First-principles data

Within hybrid DFT (HSE06), Ti₂HfBa₃O₉ [P4/mmm] is found to have a calculated smallest valence-to-conduction band gap at the same k-point of 3.267 eV. B2 HgLa (+1.5% biaxial strain in the (001) plane) was studied in r²SCAN+D4, where its average DOS within approximately ±0.2 eV of the Fermi level equals 1.390 states/eV per atom, its average Fermi velocity equals 3.162 10⁵ m/s, its ΔE vs. the undeformed cell equals 1.688 meV per atom and its mean in-plane stress (negative in compression) equals 0.670 GPa. ordered W₀.₇₅Mo₀.₂₅O₃ [I4mm] was studied in revPBE (remark: doubtful: it includes the strain energy of another functional's geometry), where its ΔEf equals -1.93 eV/atom. Li2TaVO6 [R3] (+3% uniaxial strain along [0001], other dimensions held) was studied in MACE-MPA-0 (machine-learned potential), where its ΔE vs. the undeformed cell equals 5.561 meV per atom and its axial stress under uniaxial loading (tensile positive) equals 5.632 GPa.